orthorhombic BaLa₂O₄ [Cmcm, #63] by GW (G0W0 from r²SCAN) => theoretical Eg 3.90 eV